Simulation summary

Crystal & Space group & System & Theory & Remark & Result \\
\hline
L10 NiZn & - & - & WC & - & density of states within about 0.2 eV of the Fermi level 0.315 states/eV per atom \\
orthorhombic PtPd$_{3}$Ni$_{2}$Si$_{3}$ & Amm2, no. 38 & - & LDA & - & density of states within about 0.2 eV of the Fermi level 0.217 states/eV per atom \\
trigonal PtSb$_{2}$(10$\bar{1}$0) & P$\bar{3}$m1, no. 164 & 13.8 Å thick film & PBE+D3(BJ)-ATM+SOC & - & density of states within about 0.2 eV of the Fermi level 0.514 states/eV per atom \\
orthorhombic ZrTiSi$_{2}$ & Pmn2$_{1}$, no. 31 & - & r²SCAN & - & density of states within about 0.2 eV of the Fermi level 0.266 states/eV per atom; shear modulus (Hill average) 101.7 GPa; Young's modulus (Hill average) 249.1 GPa \\
orthorhombic PtNiGeSi(100) & Pmn2$_{1}$, no. 31 & 7.0 Å thick film & PBEsol & - & density of states within about 0.2 eV of the Fermi level 0.468 states/eV per atom \\
tetragonal CuSnO$_{2}$ & P4mm, no. 99 & - & rev-vdW-DF2 & doubtful & density of states within about 0.2 eV of the Fermi level 0.409 states/eV per atom; mean Fermi velocity 3.449 10⁵ m/s \\
rocksalt ZrC & - & - & optB86b-vdW & - & density of states within about 0.2 eV of the Fermi level 0.154 states/eV per atom; mean Fermi velocity 5.606 10⁵ m/s \\
D03 Fe$_{3}$Si(110) & - & 4.0 Å thick film & PBE & - & density of states within about 0.2 eV of the Fermi level 1.066 states/eV per atom; largest spin moment on one atom 2.732 μB \\
CdO & Fm-3m & (001) surface, 11.6 Å film & WC & - & density of states within about 0.2 eV of the Fermi level 0.052 states/eV per atom \\
W3Mo2 & Fmmm & (010) surface, 6.7 Å film & PBEsol & - & density of states within about 0.2 eV of the Fermi level 0.876 states/eV per atom \\
tetragonal Mn$_{2}$Sb(100) & P4/nmm, no. 129 & 7.7 Å thick film & PBEsol & not the ground state & density of states within about 0.2 eV of the Fermi level 0.883 states/eV per atom; spin polarisation near the Fermi level -10.88 %; largest spin moment on one atom 3.335 μB \\
AgSn2 & I4/mmm & (110) surface, 6.8 Å film & PBEsol & doubtful & density of states within about 0.2 eV of the Fermi level 0.664 states/eV per atom \\
Ta$_{3}$Ga$_{2}$ & - & (100)-cut slab, thickness ≈ 10 Å & PBE & - & density of states within about 0.2 eV of the Fermi level 0.656 states/eV per atom \\
CoCuSi$_{2}$ & - & (010)-cut slab, thickness: approx. 12 Å, indexing: ordered cell & r²SCAN & - & density of states within about 0.2 eV of the Fermi level 0.467 states/eV per atom \\
bcc Fe(001) & - & 8.5 Å thick film & PBE & doubtful & density of states within about 0.2 eV of the Fermi level 1.101 states/eV per atom \\
Cu3Sn & P63/mmc & - & PBE & - & density of states within about 0.2 eV of the Fermi level 0.256 states/eV per atom \\
FeNiB$_{2}$ & - & (010)-cut slab, thickness ≈ 9 Å, indices referred to the ordered cell, Co substituted for the outermost Fe & PBEsol & - & density of states within about 0.2 eV of the Fermi level 0.491 states/eV per atom \\
tetragonal Fe$_{2}$SeTe & P4/nmm, no. 129 & atomically thin sheet, 2 ML & PBE+D3(BJ) & - & density of states within about 0.2 eV of the Fermi level 0.659 states/eV per atom; spin polarisation near the Fermi level 22.45 %; largest spin moment on one atom 1.840 μB \\
orthorhombic IrGe(001) & Pnma, no. 62 & 9.4 Å thick film & rev-vdW-DF2 & doubtful: the average over energy may be far from the value at the Fermi level itself, and can even change the other way & density of states within about 0.2 eV of the Fermi level 0.409 states/eV per atom \\
MnP-type NiSi(001) & - & 8.4 Å thick film & r²SCAN & - & density of states within about 0.2 eV of the Fermi level 0.508 states/eV per atom \\
hexagonal MoC(10$\bar{1}$0) & P6$_{3}$/mmc, no. 194 & 7.5 Å thick film & PW91 & - & density of states within about 0.2 eV of the Fermi level 0.417 states/eV per atom \\
TiMoSi2 & P-6m2 & (010) surface, 8.8 Å film & PBEsol & - & density of states within about 0.2 eV of the Fermi level 0.831 states/eV per atom \\
NbMoSe4 & Pmmn & sheet, 1 layer & vdW-DF2 & - & density of states within about 0.2 eV of the Fermi level 0.710 states/eV per atom \\
hcp Cu & P63/mmc & - & LDA & - & density of states within about 0.2 eV of the Fermi level 0.335 states/eV per atom; mean Fermi velocity 9.536 10⁵ m/s \\